Computed values

formula  case  method  remark  result
CO* on Al-terminated D0₂₃ (tI16) ZrAl3(110)  -  RPBE//rev-vdW-DF2  the same calculation in rev-vdW-DF2 missed its lab check  surface binding energy of the adsorbate, E_b (negative if bound) -0.66 eV; formation energy w.r.t. CH4(g) + H2O(g) + H2(g) 2.06 eV
CH3CH2OH adsorbed on Rh(111) precovered with 1.9 (Cp) per nm²  1.57 nm² cell  RPBE//rev-vdW-DF2  the same calculation in rev-vdW-DF2 missed its lab check on clean surfaces  surface binding energy of the adsorbate, E_b (negative if bound) 0.25 eV
atomic Br adsorbed on Al-terminated Al3Ta(110) precovered with 8.6 C per nm²  1.4 nm² cell  r²SCAN+rVV10//rev-vdW-DF2  the same calculation in rev-vdW-DF2 missed its lab check on clean surfaces; the surface itself rearranges; the layer rearranges into a lower form than its reference; the layer has a lower arrangement that the search missed; may include a further rebuilding of the surface  surface binding energy of the adsorbate, E_b (negative if bound) -4.15 eV
Ru(CO)5(ads) on CO-precovered Ru(0001) with a CO areal density of 3.8 × 10^14 cm⁻²  lateral cell area: 1.59 nm²  rev-vdW-DF2  this method missed its lab check on clean surfaces; a ligand is bound by another atom than usual; it may split as it lands  surface binding energy of the adsorbate, E_b (negative if bound) -4.25 eV
HMe-amd adsorbed on Co/Si-terminated CoSi2(110)  HMe-amd: N,N'-dimethylacetamidine  rev-vdW-DF2  this method missed its lab check  surface binding energy of the adsorbate, E_b (negative if bound) -1.89 eV; formation energy w.r.t. CH4(g) + NH3(g) + H2(g) 2.66 eV
1,3-C6H8 on C6H6-precovered Mo(110) (1.7 nm⁻²)  1.75 nm² cell, chd: 1,3-cyclohexadiene  rev-vdW-DF2  this method missed its lab check on clean surfaces  surface binding energy of the adsorbate, E_b (negative if bound) -2.49 eV
HNMe2 adsorbed on zinc-blende ZnS(110), with one H2S for each top Zn, a third of them split into SH and H  molecular adsorbate, areal density 0.82 nm⁻²  r²SCAN+rVV10  not checked against measurements; the surface is metastable, as it has a lower form; at best metastable, as a reacted form is lower in r2SCAN+rVV10  adsorption energy, negative when adsorption is favourable -0.45 eV
Cr(CO)6 adsorbed on bare monoclinic ZrO2(-111)  coverage 0.75 per nm², intact  r²SCAN+rVV10  not checked against measurements  adsorption energy, negative when adsorption is favourable -1.48 eV
Si3H8 adsorbed on Si-terminated IrSi(011) (axes b < a < c) precovered with 4.4 PF3 per nm²  lateral cell area: 1.57 nm²  r²SCAN+rVV10//rev-vdW-DF2  the same calculation in rev-vdW-DF2 missed its lab check on clean surfaces  surface binding energy of the adsorbate, E_b (negative if bound) -0.42 eV
Si2H6 adsorbed on Si-terminated tetragonal MoSi2(112) precovered with 2.4 (CH3)3CN per nm²  1.65 nm² cell  RPBE//rev-vdW-DF2  the same calculation in rev-vdW-DF2 missed its lab check on clean surfaces  surface binding energy of the adsorbate, E_b (negative if bound) 0.22 eV
CH3CH2CH2CH3/Ir(100)  -  rev-vdW-DF2  this method missed its lab check  surface binding energy of the adsorbate, E_b (negative if bound) -0.57 eV; reaction energy of formation from gaseous CH4 and gaseous H2 1.39 eV
EtOH adsorbed on AlN(10-10), with one F on each top Al and one H on each top N  molecular adsorbate, areal density 1.08 nm⁻²  RPBE-D3//r²SCAN+rVV10  not checked against measurements  adsorption energy, negative when adsorption is favourable -0.75 eV
CH3/C54-TiSi2(111) (Si termination, C6H6 precoverage 1.7 nm⁻²)  lateral cell area: 1.82 nm²  rev-vdW-DF2  this method missed its lab check on clean surfaces  surface binding energy of the adsorbate, E_b (negative if bound) -2.16 eV
Si2H6 on Ni-terminated δ-Ni2Si(100) (b < a < c setting) with 5.7 Cl nm⁻² preadsorbed  lateral cell area: 1.05 nm²  optB88-vdW//rev-vdW-DF2  the same calculation in rev-vdW-DF2 missed its lab check on clean surfaces; the layer rearranges into a higher form than its reference, and a lower one may exist; it may split as it lands  surface binding energy of the adsorbate, E_b (negative if bound) -1.46 eV; change in adsorption energy relative to the clean surface (positive = weaker binding) 1.25 eV
Al(CH3)2Cl adsorbed on Al-terminated RuAl(100) precovered with 1.9 chd per nm²  1.61 nm² cell, chd: 1,3-cyclohexadiene  optB88-vdW//rev-vdW-DF2  the same calculation in rev-vdW-DF2 missed its lab check on clean surfaces  surface binding energy of the adsorbate, E_b (negative if bound) -1.87 eV
acetic acid adsorbed on bare diamond(100), with symmetric dimers (2×1)  molecular adsorbate, areal density 0.99 nm⁻²  ωB97M-V//r²SCAN+rVV10  the same calculation in r2SCAN+rVV10 missed its lab check; at best metastable, as a reacted form is lower in r2SCAN+rVV10  adsorption energy, negative when adsorption is favourable -2.15 eV